At the DD-RSH-CAM level, interstitial O in MgZn3Se4 (P-43m) (an ordered alloy) (remark: a lower state may be missing; this method missed its lab check) shows a highest stable charge state of 1 e and a q_min (lowest stable charge state) of -2 e.
According to ωB97M-V/SMD//B3LYP-D4, the second intermediate in the aqueous oxidation of the Si-Si bond of SiF3-SiF3 (a cluster model of silicon) by peracetic acid (3 further explicit waters, etchant at 1 mol/L, multistep oxidation; at this point: with the bond whole) has a Wiberg bond order (WBO) of the silicon–silicon bond to the leaving group of 0.79, a partial charge on the central Si from IAO population analysis of 1.56 e and a partial charge on the leaving silicon from intrinsic atomic orbital analysis of 1.60 e.